Calculated properties

r2SCAN+SOC gives Mg2La3In4 [C2/m] a N(E) within ~0.2 eV of E_F of 0.560 states/eV per atom.

PBEsol gives the (010) surface of La2PdIn2 [C2/m] (4.0 Å film) a N(E) within ~0.2 eV of E_F of 1.083 states/eV per atom.